Within BEEF-vdW, ZnGaAsS (R3m) is found to have a calculated direct band gap of 0.722 eV.

Cu2Sc2STe3 (C2) (+1% biaxial strain in the (100) plane) was studied in r²SCANh+SOC, where its calculated direct band gap equals 1.107 eV, its E_strained − E_unstrained equals 1.381 meV per atom and its average in-plane stress (σxx + σyy)/2 (tensile > 0) equals 0.921 GPa.

SnZnHg4Se4Te2 (Cm) (P = 4 GPa) was studied in PBE0, where its calculated direct band gap equals 1.961 eV.

Within SCAN+rVV10, Ga2AlBN4 (P-42m) (under +1.5% shear between [100] and [001]) is found to have a calculated direct band gap of 3.304 eV.

Cs4Sn3PbSb4 (P3m1) (-2.4% biaxial strain in the (10-10) plane, other dimensions held) was studied in GW (G0W0@r²SCAN), where its calculated direct band gap equals 0.512 eV.

Within HLE17, ordered Hf0.5Ti0.5SiO4 (C222) (under uniaxial strain of -2.25% in the [010] direction, other dimensions fixed) is found to have a calculated direct band gap of 2.261 eV.

Within hybrid DFT (HSE06), silver gallium selenide (AgGaSe2) (R-3m) (cell parameters taken from AgAlSe2) is found to have a calculated direct band gap of 1.207 eV. Experimentally, unstrained AgGaSe2 (chalcopyrite, I-42d) has a band gap of 1.83 eV (300 K).

ordered InP0.75Sb0.25 (I-42m) was studied in M06-SX, where its calculated direct band gap equals 0.942 eV.

RbMgSbBr6 (P312) was studied in hybrid DFT (HSE06), where its calculated direct band gap equals 3.847 eV.

ordered W0.25Mo0.75Te2 (Imm2) ((010) plane strained biaxially by +3%) was studied in r²SCAN+rVV10, where its calculated direct band gap equals 0.815 eV.

Within r²SCAN+SOC, RbCsAg3AuP2 (Cm) is found to have a calculated direct band gap of 1.108 eV.

TlAsF6 (R-3) (+3% equibiaxial strain in (11-20), other strain components zero) was studied in GW (G0W0@PBEsol), where its calculated direct band gap equals 9.078 eV.